First-principles data

[r²SCAN] KSrPtO3 in #12: enthalpy of formation = -1.72 eV/atom